WMo7N8 (space group P2/m), +1% uniaxial strain along [100]; PBE; a-axis length 5.007 Å; b-axis length 2.849 Å; unit cell dimension c 11.42 Å; calculated density 9.865 g/cm3; nearest-neighbor distance averaged over all atoms 2.169 Å; smallest first-neighbour distance of nitrogen 2.150 Å